{"formula": "NiAl (nickel monoaluminide)", "sg": "Pm-3m, cubic", "case": "Na diffusion via vacancies, Al-substitutional, in a pair with V_Al, rich limits at Δμi = 0 or zero vacancy formation energy, whichever is reached first, without other compounds", "xc": "optB86b-vdW on r2SCAN geometries", "remark": "the same calculation in r2SCAN missed its lab check; an upper bound; diffusion in real samples may be far faster", "activation energy for diffusion including vacancy formation in the nickel-rich limit [eV]": 2.55, "activation energy for diffusion including vacancy formation in the aluminum-rich limit [eV]": 3.61}